Ag4SrAs2 (space group No. 166); DFT (r2SCAN); Vzz at the Sr nucleus -0.89 ×10²¹ V/m²; asymmetry parameter of the electric field gradient at Sr 0.00; modulus of the strontium nuclear quadrupole coupling e²Qq/h 6.54 MHz; highest-frequency Sr NQR line 1.09 MHz; Vzz at the As nucleus 2.10 ×10²¹ V/m²; asymmetry parameter of the electric field gradient at As 0.00
RuFeP (space group No. 129); DFT (r2SCAN); Vzz at the P nucleus -1.20 ×10²¹ V/m²; asymmetry parameter of the electric field gradient at P 0.00
Zr3CuZn3 (space group Imm2); DFT (r2SCAN); Vzz at the Cu nucleus 6.05 ×10²¹ V/m²; asymmetry parameter of the electric field gradient at Cu 0.04; modulus of the copper nuclear quadrupole coupling e²Qq/h 32.2 MHz; highest-frequency Cu NQR line 16.1 MHz
VNb3Mn2O12 (space group No. 7); r2SCAN+U; Vzz at the V nucleus 3.08 ×10²¹ V/m²; asymmetry parameter of the electric field gradient at V 0.54; modulus of the vanadium nuclear quadrupole coupling e²Qq/h 3.87 MHz; highest-frequency V NQR line 0.805 MHz
Zn4ZrMg2 (space group No. 71); DFT (r2SCAN); Vzz at the Mg nucleus -0.30 ×10²¹ V/m²; asymmetry parameter of the electric field gradient at Mg 0.92; modulus of the magnesium nuclear quadrupole coupling e²Qq/h 1.42 MHz; highest-frequency Mg NQR line 0.381 MHz; Vzz at the Zr nucleus -9.98 ×10²¹ V/m²; asymmetry parameter of the electric field gradient at Zr 0.20
Ca2CrHfO6 (space group P21/c); r2SCAN+U; Vzz at the Ca nucleus -2.05 ×10²¹ V/m²; asymmetry parameter of the electric field gradient at Ca 0.36; modulus of the calcium nuclear quadrupole coupling e²Qq/h 2.02 MHz; highest-frequency Ca NQR line 0.428 MHz; Vzz at the Cr nucleus -8.82 ×10²¹ V/m²; asymmetry parameter of the electric field gradient at Cr 0.09
BiSn2In5 (space group No. 55); DFT (r2SCAN); Vzz at the Sn nucleus -6.29 ×10²¹ V/m²; asymmetry parameter of the electric field gradient at Sn 0.61; Vzz at the Bi nucleus 32.8 ×10²¹ V/m²; asymmetry parameter of the electric field gradient at Bi 0.85; modulus of the bismuth nuclear quadrupole coupling e²Qq/h 334 MHz; highest-frequency Bi NQR line 52.3 MHz
PaCeAsN2 (space group No. 107); DFT (r2SCAN); Vzz at the As nucleus -2.84 ×10²¹ V/m²; asymmetry parameter of the electric field gradient at As 0.00; modulus of the arsenic nuclear quadrupole coupling e²Qq/h 21.4 MHz; highest-frequency As NQR line 10.7 MHz; Vzz at the N nucleus -0.72 ×10²¹ V/m²; asymmetry parameter of the electric field gradient at N 0.28
Zr3Hf2Sc (space group No. 189); DFT (r2SCAN); Vzz at the Sc nucleus 2.69 ×10²¹ V/m²; asymmetry parameter of the electric field gradient at Sc 0.00; modulus of the scandium nuclear quadrupole coupling e²Qq/h 14.3 MHz; highest-frequency Sc NQR line 3.06 MHz; Vzz at the Hf nucleus 9.37 ×10²¹ V/m²; asymmetry parameter of the electric field gradient at Hf 0.00
RbTlCu2Cl4 (space group I222); r2SCAN+rVV10; Vzz at the Rb nucleus 2.48 ×10²¹ V/m²; asymmetry parameter of the electric field gradient at Rb 0.75; modulus of the rubidium nuclear quadrupole coupling e²Qq/h 8.02 MHz; highest-frequency Rb NQR line 4.37 MHz; Vzz at the Tl nucleus -4.52 ×10²¹ V/m²; asymmetry parameter of the electric field gradient at Tl 0.26
LiRbI2Br6 (space group No. 1); r2SCAN+rVV10; Vzz at the Rb nucleus 1.46 ×10²¹ V/m²; asymmetry parameter of the electric field gradient at Rb 0.74; modulus of the rubidium nuclear quadrupole coupling e²Qq/h 4.73 MHz; highest-frequency Rb NQR line 2.57 MHz; Vzz at the Li nucleus -0.09 ×10²¹ V/m²; asymmetry parameter of the electric field gradient at Li 0.49
Ca3LaZn4 (space group P4/mmm); DFT (r2SCAN); Vzz at the La nucleus -2.94 ×10²¹ V/m²; asymmetry parameter of the electric field gradient at La 0.00; modulus of the lanthanum nuclear quadrupole coupling e²Qq/h 14.6 MHz; highest-frequency La NQR line 3.13 MHz
C15H13Br4NO4 (space group No. 2); r2SCAN+rVV10; Vzz at the N nucleus -9.83 ×10²¹ V/m²; asymmetry parameter of the electric field gradient at N 0.19; modulus of the nitrogen nuclear quadrupole coupling e²Qq/h 4.86 MHz; highest-frequency N NQR line 3.87 MHz
ZnMg8N6 (space group No. 193); DFT (r2SCAN); Vzz at the Zn nucleus 20.4 ×10²¹ V/m²; asymmetry parameter of the electric field gradient at Zn 0.00; modulus of the zinc nuclear quadrupole coupling e²Qq/h 60.1 MHz; highest-frequency Zn NQR line 18.0 MHz
K4CuAgSb2 (space group C2/m); r2SCAN+rVV10; Vzz at the K nucleus -0.98 ×10²¹ V/m²; asymmetry parameter of the electric field gradient at K 0.50; modulus of the potassium nuclear quadrupole coupling e²Qq/h 1.43 MHz; highest-frequency K NQR line 0.743 MHz; Vzz at the Cu nucleus -7.72 ×10²¹ V/m²; asymmetry parameter of the electric field gradient at Cu 0.03
Ga8FeHo2 (space group No. 123); DFT (r2SCAN); Vzz at the Fe nucleus 1.00 ×10²¹ V/m²; asymmetry parameter of the electric field gradient at Fe 0.00
Ga2NiNa3O6 (space group No. 12); r2SCAN+U; Vzz at the Ni nucleus 8.16 ×10²¹ V/m²; asymmetry parameter of the electric field gradient at Ni 0.22; modulus of the nickel nuclear quadrupole coupling e²Qq/h 32.0 MHz; highest-frequency Ni NQR line 16.1 MHz; Vzz at the Ga nucleus -4.10 ×10²¹ V/m²; asymmetry parameter of the electric field gradient at Ga 0.61
Ti2Fe2Co2GaAl (space group P-4m2); DFT (r2SCAN); Vzz at the Ga nucleus 0.128 ×10²¹ V/m²; asymmetry parameter of the electric field gradient at Ga 0.00; modulus of the gallium nuclear quadrupole coupling e²Qq/h 0.528 MHz; highest-frequency Ga NQR line 0.264 MHz; Vzz at the Al nucleus -0.044 ×10²¹ V/m²; asymmetry parameter of the electric field gradient at Al 0.00
GaZr4Ge7 (space group No. 119); DFT (r2SCAN); Vzz at the Ga nucleus -5.64 ×10²¹ V/m²; asymmetry parameter of the electric field gradient at Ga 0.00; modulus of the gallium nuclear quadrupole coupling e²Qq/h 23.3 MHz; highest-frequency Ga NQR line 11.7 MHz
Ni2SrSb2 (space group No. 129); DFT (r2SCAN); Vzz at the Sr nucleus 1.19 ×10²¹ V/m²; asymmetry parameter of the electric field gradient at Sr 0.00; modulus of the strontium nuclear quadrupole coupling e²Qq/h 8.81 MHz; highest-frequency Sr NQR line 1.47 MHz
Zr3Mn3Ge2Si (space group P-62m); DFT (r2SCAN); Vzz at the Zr nucleus -1.84 ×10²¹ V/m²; asymmetry parameter of the electric field gradient at Zr 0.36; modulus of the zirconium nuclear quadrupole coupling e²Qq/h 7.83 MHz; highest-frequency Zr NQR line 2.29 MHz; Vzz at the Mn nucleus 1.04 ×10²¹ V/m²; asymmetry parameter of the electric field gradient at Mn 0.31
Ba5Sb3O (space group No. 140); r2SCAN+rVV10; Vzz at the O nucleus -0.41 ×10²¹ V/m²; asymmetry parameter of the electric field gradient at O 0.04; modulus of the oxygen nuclear quadrupole coupling e²Qq/h 0.255 MHz; highest-frequency O NQR line 0.077 MHz
Sr3Zn4Ga2 (space group C2/m); DFT (r2SCAN); Vzz at the Ga nucleus 3.54 ×10²¹ V/m²; asymmetry parameter of the electric field gradient at Ga 0.26; modulus of the gallium nuclear quadrupole coupling e²Qq/h 14.6 MHz; highest-frequency Ga NQR line 7.39 MHz
SrMg3SnN4 (space group I41/a); DFT (r2SCAN); Vzz at the Sr nucleus 2.29 ×10²¹ V/m²; asymmetry parameter of the electric field gradient at Sr 0.28; modulus of the strontium nuclear quadrupole coupling e²Qq/h 16.9 MHz; highest-frequency Sr NQR line 2.80 MHz; Vzz at the Sn nucleus 9.52 ×10²¹ V/m²; asymmetry parameter of the electric field gradient at Sn 0.57
LiBi2PaO6 (space group P21/c); DFT (r2SCAN); Vzz at the Li nucleus -0.39 ×10²¹ V/m²; asymmetry parameter of the electric field gradient at Li 0.71; modulus of the lithium nuclear quadrupole coupling e²Qq/h 0.375 MHz; highest-frequency Li NQR line 0.203 MHz; Vzz at the Bi nucleus -46.7 ×10²¹ V/m²; asymmetry parameter of the electric field gradient at Bi 0.53
YGaAl (space group C2/m); DFT (r2SCAN); Vzz at the Y nucleus -1.16 ×10²¹ V/m²; asymmetry parameter of the electric field gradient at Y 0.27; Vzz at the Ga nucleus 5.79 ×10²¹ V/m²; asymmetry parameter of the electric field gradient at Ga 0.10; modulus of the gallium nuclear quadrupole coupling e²Qq/h 23.9 MHz; highest-frequency Ga NQR line 12.0 MHz
CoRhTe6 (space group R-3); DFT (r2SCAN); Vzz at the Co nucleus -0.82 ×10²¹ V/m²; asymmetry parameter of the electric field gradient at Co 0.00; modulus of the cobalt nuclear quadrupole coupling e²Qq/h 8.35 MHz; highest-frequency Co NQR line 1.79 MHz; Vzz at the Rh nucleus -2.31 ×10²¹ V/m²; asymmetry parameter of the electric field gradient at Rh 0.00
SnGa2K2 (space group No. 139); DFT (r2SCAN); Vzz at the Ga nucleus 8.43 ×10²¹ V/m²; asymmetry parameter of the electric field gradient at Ga 0.23; modulus of the gallium nuclear quadrupole coupling e²Qq/h 34.9 MHz; highest-frequency Ga NQR line 17.6 MHz; Vzz at the Sn nucleus 2.31 ×10²¹ V/m²; asymmetry parameter of the electric field gradient at Sn 0.00
ZrAg2Fr2Se4 (space group No. 21); r2SCAN+rVV10; Vzz at the Se nucleus 11.1 ×10²¹ V/m²; asymmetry parameter of the electric field gradient at Se 0.70
Zr2TiInN (space group P4/mmm); DFT (r2SCAN); Vzz at the N nucleus -2.15 ×10²¹ V/m²; asymmetry parameter of the electric field gradient at N 0.00; modulus of the nitrogen nuclear quadrupole coupling e²Qq/h 1.06 MHz; highest-frequency N NQR line 0.797 MHz
BeRbH3 (space group No. 14); DFT (r2SCAN); Vzz at the Rb nucleus -2.52 ×10²¹ V/m²; asymmetry parameter of the electric field gradient at Rb 0.08; modulus of the rubidium nuclear quadrupole coupling e²Qq/h 8.13 MHz; highest-frequency Rb NQR line 4.07 MHz; Vzz at the Be nucleus 0.67 ×10²¹ V/m²; asymmetry parameter of the electric field gradient at Be 0.50
AlZn2Rh3 (space group No. 65); DFT (r2SCAN); Vzz at the Al nucleus 0.06 ×10²¹ V/m²; asymmetry parameter of the electric field gradient at Al 0.79; modulus of the aluminum nuclear quadrupole coupling e²Qq/h 0.228 MHz; highest-frequency Al NQR line 0.063 MHz